Simulation summary

B2GP-PLYP-D3(BJ)//ωB97X-D3(BJ) predicts that the gas-phase dissociation SbMe → Sb + CH3 (remark: not checked against measurements) has a BDE at 0 K of 2.02 eV.
ωB97M-V//ωB97X-D3(BJ) gives the gas-phase dissociation CoMe(CO)3 → CoMe(CO)2 + CO (remark: not checked against measurements; the double hybrid and the other functionals disagree; a ground state's spin is unsure) a BDE at 0 K of 0.78 eV.
ωB97M-V//ωB97X-D3(BJ) predicts that the gas-phase dissociation NiCp(OH) → NiCp + OH (remark: not checked against measurements) has a BDE at 0 K of 3.94 eV.
B2GP-PLYP-D3(BJ)//ωB97X-D3(BJ) gives the gas-phase dissociation HfF3(NMe2) → HfF3 + NMe2 (remark: not checked against measurements) a BDE at 0 K of 4.19 eV.
PBE0-D3(BJ)//ωB97X-D3(BJ) gives the gas-phase dissociation Ir(EtCp)(CO)2 → Ir(EtCp)(CO) + CO (remark: not checked against measurements; a ground state's spin is unsure) a BDE at 0 K of 3.09 eV.
r2SCAN-D4//ωB97X-D3(BJ) gives gas-phase RhH2F fragmenting into RhHF and atomic hydrogen (remark: not checked against measurements; a species has a lower, rearranged form) a BDE at 0 K of 2.86 eV.
B2GP-PLYP-D3(BJ)//ωB97X-D3(BJ) predicts that the gas-phase dissociation SiH2(SMe2) → SiH2 + Me2S (remark: not checked against measurements) has a BDE at 0 K of 1.15 eV.
PBE0-D3(BJ)//ωB97X-D3(BJ) gives the gas-phase dissociation Si(O)Me → SiO + CH3 (remark: not checked against measurements) a BDE at 0 K of 1.14 eV.
r2SCAN-D4//ωB97X-D3(BJ) gives the gas-phase dissociation Si(OMe)4 → Si(OMe)3 + OCH3 (remark: not checked against measurements) a BDE at 0 K of 4.96 eV.
CCSD(T)//ωB97X-D3(BJ) predicts that the loss of NH2 from TiCl2(NH2)2 to give TiCl2(NH2) in the gas phase (remark: not checked against measurements; some of this molecule's thresholds have a large triples correction) has a BDE at 0 K of 3.60 eV.
PBE0-D3(BJ)//ωB97X-D3(BJ) predicts that the gas-phase dissociation SiH(NEt2)2 → SiH(NEt2) + NEt2 (remark: not checked against measurements) has a BDE at 0 K of 2.22 eV.
B2GP-PLYP-D3(BJ)//ωB97X-D3(BJ) gives the gas-phase dissociation RhCp(PMe3) → Rh(PMe3) + Cp (remark: not checked against measurements; a ground state's spin is unsure) a BDE at 0 K of 2.94 eV.
r2SCAN-D4//ωB97X-D3(BJ) predicts that the gas-phase dissociation Si2H5(NiPr2) → NiPr2 + Si2H5 (parent molecule: (diisopropylamino)disilane) (remark: not checked against measurements) has a BDE at 0 K of 3.25 eV.
PBE0-D3(BJ)//ωB97X-D3(BJ) predicts that gas-phase RhCl3 fragmenting into RhCl2 and atomic chlorine (remark: not checked against measurements; a ground state's spin is unsure) has a BDE at 0 K of 2.00 eV.
ωB97M-V//ωB97X-D3(BJ) gives the gas-phase dissociation Rh(hfac)(CO)2 → Rh(CO)2 + hfac (hfac: hexafluoroacetylacetonato) (remark: not checked against measurements) a BDE at 0 K of 4.39 eV.
ωB97M-V//ωB97X-D3(BJ) gives the gas-phase dissociation Nb(SH) → Nb + SH (remark: not checked against measurements) a BDE at 0 K of 3.51 eV.
PBE0-D3(BJ)//ωB97X-D3(BJ) gives the gas-phase dissociation SiH(vinyl) → Si(vinyl) + H (remark: not checked against measurements) a BDE at 0 K of 3.03 eV.
B2GP-PLYP-D3(BJ)//ωB97X-D3(BJ) predicts that the gas-phase dissociation WO2(OiPr)2 → WO2(OiPr) + OiPr (remark: not checked against measurements) has a BDE at 0 K of 4.95 eV.
CCSD(T)//ωB97X-D3(BJ) gives the gas-phase dissociation SiMe2(NEt2) → SiMe2 + NEt2 (remark: not checked against measurements) a BDE at 0 K of 2.89 eV.
r2SCAN-D4//ωB97X-D3(BJ) predicts that the loss of OAc from Ru(OAc)3 to give Ru(OAc)2 in the gas phase (remark: not checked against measurements) has a BDE at 0 K of 3.28 eV.
B2GP-PLYP-D3(BJ)//ωB97X-D3(BJ) predicts that the gas-phase dissociation SeCl(OiPr) → Se(OiPr) + Cl (remark: not checked against measurements) has a BDE at 0 K of 2.55 eV.
B2GP-PLYP-D3(BJ)//ωB97X-D3(BJ) gives the gas-phase dissociation Ge(OEt)3 → Ge(OEt)2 + OEt (remark: not checked against measurements; a structure keeps a stray imaginary mode) a BDE at 0 K of 1.53 eV.
ωB97M-V//ωB97X-D3(BJ) predicts that (ZnF2)2(g) → 2 ZnF2(g) (remark: not checked against measurements) has a BDE at 0 K of 1.31 eV.
B2GP-PLYP-D3(BJ)//ωB97X-D3(BJ) gives gas-phase HfF2(OH)2 fragmenting into HfF(OH)2 and atomic fluorine (remark: not checked against measurements) a BDE at 0 K of 6.93 eV.